When TaNb$_2$Au$_6$In$_3$ [Cmmm, orthorhombic] is calculated with LDA (remark: doubtful: it includes the strain energy of another functional's geometry), the energy of formation is -0.1 eV per atom. We ran r2SCAN on KAlS$_2$ [I$\bar{4}$m2, tetragonal] and found that its energy of formation is -1.5 eV per atom. We ran PBEsol on Ga3BN2P2 [P-4m2] and found that its energy of formation is -0.3 eV per atom. When CsRb2Ir3Se6 [Cm] is calculated with MACE-MPA-0 (machine-learned potential), the energy of formation is -0.6 eV per atom.